Calculated properties

- gas-phase reaction W(CO)5(NH3) → W(CO)5 + NH3: PBE0-D3(BJ) W-N distance to the leaving ligand in the reactant 2.329 Å, total Wiberg-Mayer bond order to the leaving ligand 0.32, relaxed force constant of the bond that breaks 117 N/m, Bader charge on the leaving ligand in the reactant 0.11 e, electronic dissociation energy to unrelaxed fragments 152 kJ/mol
- ε-HfH2 (I4/mmm): rev-vdW-DF2 shortest Hf-Hf distance 3.263 Å, shortest H-H distance 2.143 Å, shortest H-Hf distance 2.043 Å
- organosilicate glass (SiCOH) with two methyl groups to three Si (modelled as Si27C18O45H54), reaction Si-O + HF → Si-F + H-O of one molecule with one Si-O bond, at one 1.63 Å bond picked as typical, with the attacked Si bonded to 3 O and 1 C, and the leaving O to 2 Si at an angle of 145° to the bond: rev-vdW-DF2 on r2SCAN+rVV10 geometries (remark: barely checked against measurements; the glass is a bond-switching model; probably about 0.2 eV too low, to judge by coupled cluster on molecules) transition-state energy (relative to the free gas and the empty glass) 0.90 eV, activation barrier (from the molecule's lowest state beside the bond) 1.24 eV
- the gas-phase protolysis WCl6 + CH3OH → W(CH3O)Cl5 + HCl: CCSD(T)//ωB97X-D3(BJ) (ωB97X-V for some structures) (remark: the same calculation in ωB97M-V missed its lab check on activation energies; part of the path wasn't followed, so the barrier may be higher; its basis overbinds saddles with such heavy atoms, so the barrier is probably too low) activation enthalpy at 298 K (from separated reactants, singlet path) 62.7 kJ/mol
- NiSi (Pnma), MnP-type structure, axes b < a < c, in biaxial tension in (001), equal strains in the plane, free along its normal: DFT (r2SCAN) in-plane normal stress (along [100], at the highest stress, positive in tension) 20.2 GPa, in-plane normal stress (perpendicular to [100] in the plane, at the highest stress, positive in tension) 12.2 GPa, shortest Ni-Ni distance (among the unstrained crystal's neighbours, at the highest stress) 2.49 Å, longest Ni-Ni distance (among the unstrained crystal's neighbours, at the highest stress) 2.94 Å, shortest Si-Si distance (among the unstrained crystal's neighbours, at the highest stress) 2.93 Å, longest Si-Si distance (among the unstrained crystal's neighbours, at the highest stress) 2.93 Å
- YAl3N4 (Cm, #8), Zn at the Y position, chemically ordered alloy: r2SCAN with HSE06 band edges (remark: this method missed its lab check on levels) zero phonon line (electron capture at charge 0) 2.32 eV, relaxation energy (electron capture at charge 0) 0.57 eV, mean phonon energy (electron capture at charge 0) 68 meV, lower bound on the Huang Rhys factor (electron capture at charge 0) 8.4, classical barrier to nonradiative capture (electron capture at charge 0) 1.35 eV, emission width at 300 K (electron capture at charge 0) 0.50 eV
- thermal ALD of Ni2Si on Ni-terminated δ-Ni2Si(100) (axes b < a < c) from NiCp2, then SiH3Cl, doses: 10 Pa for 2 s then 100 Pa for 10 s, with 5 s purges: a mean-field microkinetic model on rev-vdW-DF2 (worse than guessing on published processes) (remark: this model missed its lab check; the model has no sink for the precursor's carbon, so any that stays limits growth; saturation is unsure, as dense layers rebuild the surface; no growth of Ni2Si, with solid C favoured; that may be false, as this functional puts deposition too far uphill) net Ni growth per cycle (100 °C) 0.00 atoms/nm², net Si growth per cycle (100 °C) 0.00 atoms/nm²
- t-HfO2:Lu (P42/nmc) with 12.5% Lu on the cation sublattice and 3.12% charge-compensating V_O on the O sublattice, no applied stress, one SQS realization with cell contents Hf28Lu4O62: hybrid DFT (HSE06) (remark: not checked against measurements; the tetragonal cell is distorted, and is tetragonal only on average) theoretical band gap (counting any defect levels) 5.95 eV
- gas-phase reaction GeEt2 → GeHEt + C2H4: CCSD(T)//PBE0-D3(BJ) (remark: not checked against measurements) reaction enthalpy at 298 K 114.9 kJ/mol
- GaSb (F-43m, #216), γ-line for a rigid shift of 1/6[11-2] on the (111) plane, glide-set plane, 2% in-plane biaxial tension: PBEsol on r2SCAN geometries (remark: not checked against measurements) unstable stacking fault energy (relaxed only along the normal) 977 mJ/m², fault energy after the whole slip (relaxed only along the normal) 57.4 mJ/m²
- the transition state of the gas-phase oxidative addition Ir(Me-amd)(CO) + NH3 → IrH(Me-amd)(NH2)(CO), singlet path; Me-amd: N,N'-dimethylacetamidinate: ωB97X-D3(BJ) N-H distance (breaking bond) 1.51 Å, N-H Mayer bond order (breaking bond) 0.36, Ir-N distance (forming bond) 2.06 Å, Ir-N Mayer bond order (forming bond) 0.69, Ir-H distance (forming bond) 1.60 Å, Ir-H Mayer bond order (forming bond) 0.72
- hydroxylated α-Al2O3(0001), with 15.3 bridging OH per nm², band of the bend of OH bonded to two Al (the highest in wavenumber of 4 such; one mode per cell) at the reacting site after the step O-H* + MoOCl4 → O-MoOCl3* + HCl, 1.4 nm² cell: r2SCAN+rVV10 (remark: such values missed their lab check in r2SCAN+rVV10; the product may have lower forms) harmonic wavenumber 987 cm-1, harmonic wavenumber with D in place of H 746 cm-1
- β-Si3N4(0001) slab covered with 6.0 F/nm² and 6.0 NH/nm², etch step (*N)2(*NH)SiF + HF(g) + H2O(g) → (*N)2SiF2···*NH2 + H2O(g) (HF adding across the Si-N back bond (to *NH), with H2O as the proton's relay), simulation cell of 1.50 nm²: HSE06-D3(BJ)//r2SCAN+rVV10 with a CCSD(T) cluster correction (remark: r2SCAN+rVV10 missed its lab check on barriers) activation barrier (from the adsorbed state) 1.56 eV, transition-state energy (relative to the separated reactants) 0.73 eV, reverse barrier (from the adsorbed products) 0.62 eV
- the aqueous reaction HBr + Ga(OH)2(SbH2)(H2O) → GaBr(OH)2(H2O) + SbH3, undissociated molecules at 1 mol/L in pure water, no explicit solvent: r2SCAN-D4/SMD//B3LYP-D4 (remark: checked against only a few measurements) Gibbs energy of reaction at 25 °C -71.7 kJ/mol
- reaction CH3C* → CH3* + C* on Si-terminated ZrSi2(021) (axes c < a < b): rev-vdW-DF2 C-C distance in the transition state (breaking bond) 2.13 Å, magnitude of the transition state's imaginary frequency (rigid slab) 477 cm-1, net Bader charge on the adsorbate in the transition state -2.19 e, zero-point correction to the forward barrier -0.08 eV
- elementary step Si2H6(ads) + Br(ads) → SiH3SiH2(ads) + HBr(ads) on C54-TiSi2(111) with Si termination: rev-vdW-DF2 Si-H distance in the transition state (breaking bond) 2.30 Å, H-Br distance in the transition state (forming bond) 1.60 Å, magnitude of the transition state's imaginary frequency (rigid slab) 77 cm-1, net Bader charge on the adsorbate in the transition state -0.32 e, zero-point correction to the forward barrier -0.08 eV
- gas-phase dissociative electron attachment e⁻ + Ti(NMe2) → Ti + NMe2⁻: CCSD(T)//ωB97X-D3(BJ) (remark: not checked against measurements; a ground state's spin is unsure) thermochemical threshold energy at 0 K 2.31 eV
- wurtzite AlN (P63mc, #186), interstitial C atom, charge +3, spin 1/2, about C3v symmetry, nucleus: N with 4 Al at 1.83 to 1.91 Å, 3.41 Å from the atom with the most spin, mean of 3 alike: PBEsol on HSE06 geometries (remark: this charge is never the stable one; a lower, rearranged state exists) isotropic ¹⁴N hyperfine coupling a 2.40 MHz, axial ¹⁴N hyperfine coupling b (A∥ = a + 2b) 0.48 MHz, quadrupole coupling eQVzz/h of ¹⁴N 0.14 MHz, net spin on the atom (in its Voronoi cell) 0.008 electrons
- Ga-Zn-O in the amorphous phase (Ga:Zn at. ratio 1:1), Zn atom (neighbours O at 1.91, 1.94, 1.98 and 2.00 Å; nearest metal Zn at 2.92 Å; 4.99 Å from the defect) at an O vacancy (charge +1; the missing O was bonded to 2 Ga and 1 Zn; nearest metals Ga at 1.8 Å, Zn at 2.2 Å, Ga at 2.9 Å, Zn at 2.9 Å and Ga at 3.2 Å): LAK on r2SCAN geometries (remark: not checked against measurements; a learned potential made the glass; the isotropic part lacks core polarization; this form is never the stable one in HSE06) isotropic ⁶⁷Zn hyperfine coupling 12.4 MHz, principal ⁶⁷Zn hyperfine value (smallest in size) 11.0 MHz, principal ⁶⁷Zn hyperfine value (middle in size) 11.5 MHz, principal ⁶⁷Zn hyperfine value (largest in size) 14.7 MHz
- amorphous In-Ga-Zn oxide (In:Ga:Zn = 1:3:6), Zn atom (bonded to 3 O; to 4 O without the defect; 1.87 Å from the defect) at an O vacancy (charge 0; the missing O was bonded to 1 In, 1 Ga and 2 Zn; nearest metals Ga at 1.7 Å, Zn at 1.7 Å, Zn at 1.9 Å, In at 2.8 Å and Ga at 3.5 Å): HSE06 on r2SCAN geometries (remark: such values missed their lab check; a learned potential made the glass) quadrupole coupling C_Q of ⁶⁷Zn 25.7 MHz
- heavily iodine-doped β-Ga2O3 (C2/m) with dopants occupying 2.78% of the oxygen sites (1.6×10²¹ atoms/cm³), periodic array of neutral dopants, site beside 3 Ga (1 of them tetrahedral), at the undoped r2SCAN lattice, no spin-orbit coupling: TASK on r2SCAN geometries (remark: the same calculation in HSE06 missed its lab check; forms that distort the whole host were lower) optical effective mass of the electrons 0.490 m_e, unscreened plasma energy 2.11 eV
- tetragonal (P42/nmc) ZrO2 with Ba on 6.25% of the cation sites and compensating vacancies on 3.12% of the O sites, stress-free, one quasi-random Zr30Ba2O62 cell: r2SCAN+rVV10 (remark: the tetragonal cell is distorted, and is tetragonal only on average) volume per cation site 34.40 Å³
- an isolated pair of neutral K and Hf atoms, lowest electronic state found, spin-unrestricted: scalar-relativistic r2SCAN net number of unpaired spins (0.7 Å apart) 3, net number of unpaired spins (0.8 Å apart) 1, net number of unpaired spins (0.9 Å apart) 1, net number of unpaired spins (1 Å apart) 1, net number of unpaired spins (1.1 Å apart) 1, net number of unpaired spins (1.2 Å apart) 3
- α-cristobalite SiO2(101) surface with 4.9 single silanol groups per nm², band of the antisymmetric C-H stretch of CH3 bonded to Ga (4 modes per cell) at the reacting site after the step O-H* + GaMe3 → O-GaMe2* + CH4, in-plane cell area of 1.6 nm²: rev-vdW-DF2 (remark: such values missed their lab check in r2SCAN+rVV10; the product may have lower forms) harmonic wavenumber (intensity-weighted mean) 3034 cm-1
- ZrO2:Gd (Pca2₁, 6.25% cation-site substitution, 1.56% of O sites vacant for charge balance), (111) film, εxx = εyy = +1%, single SQS cell (Zr30Gd2O63): r2SCAN+rVV10 effective coordination number of Gd 6.9, mean bond length of Gd 2.331 Å, effective coordination number of Zr 6.6, mean bond length of Zr 2.149 Å, effective coordination number of O 3.3, mean bond length of O 2.155 Å
- O vacancy occupied by a single H atom in amorphous In-Ga-Zn-O (In:Ga:Zn = 5:1:3), q = -1, d(H–Zn) = 1.65 Å, 1.65 Å, d_min(H···O) = 2.65 Å: DFT (r2SCAN) (remark: a learned potential made the glass; this method's wavenumbers just missed their lab check) highest harmonic wavenumber of H 1730 cm-1, Bader charge of H -0.45 e
- interstitial H near the interface of amorphous Al2O3 on amorphous In3GaZn2O8, 0.2 Å into the amorphous Al2O3 from interface 2, bonded to 1 O at charge +1, bonded to 1 Ga at charge -1: HISS (remark: one site in one model; the H stays a proton, with its electrons on the stack's own atoms; its depth differs with its charge; the same calculation in HSE06 missed its lab check) effective correlation energy U (charge 0) -2.58 eV
- gaseous ScMe(OH), name: hydroxo(methyl)scandium: ωB97M-V//ωB97X-D3(BJ) (remark: not checked against measurements) adiabatic electron affinity 0.68 eV
- free-standing rutile (P42/mnm) GeO2(100) slab with 5 cation layers, bare surfaces: r2SCAN+rVV10 (remark: not checked against measurements; the k-mesh can miss a band edge) ionisation energy (mean of both faces) 8.80 eV, electron affinity (mean of both faces) 5.95 eV, theoretical band gap (counting any surface states) 2.84 eV
- Si-terminated IrSi(011) surface with adsorbed N atoms (lattice axes b < a < c), in-plane cell area 1.57 nm²: rev-vdW-DF2 (remark: not checked against measurements; the surface itself rearranges; at best metastable in rev-vdW-DF2; the thin slab's top layer has slid) mean formation energy per adsorbate (10.2 per nm², against N2(g)) 0.64 eV, mean formation energy per adsorbate (11.4 per nm², against N2(g)) 0.66 eV
- gaseous SiH3(dmae), name: (2-dimethylaminoethoxy)silane: r2SCAN-D4//ωB97X-D3(BJ) (remark: not checked against measurements) vertical ionization energy 8.30 eV, adiabatic ionization energy (the cation is rearranged) 7.44 eV
- gas-phase dissociation AsCl2(NHtBu)⁻ → AsCl(NHtBu) + Cl⁻: ωB97M-V//ωB97X-D3(BJ) (remark: not checked against measurements) dissociation energy at 0 K 1.11 eV